First-principles data

At the an index that was given by hand level, Al2GeSe in I-42d, #122 (gap: HSE06, wavelength: 633, pitch: 285, height: 316) (remark: with an index that was given by hand) shows an efficiency η of a metalens zone (λ = 633 nm) of 71.8 %, an index of refraction of the film at 633 nm of 3.35 and an optical constant k of the film at 633 nm of 0.02. According to Meep, on r2SCAN with the gap of HSE06, dolomite-type BaTi(BO3)2 has an efficiency η of a metalens zone (λ = 633 nm) of 21 %.